Simulation summary

| formula | method | computed smallest direct gap [eV] |
|---|---|---|
| calcite-type MgCO$_3$ | PW91 | 5.618 |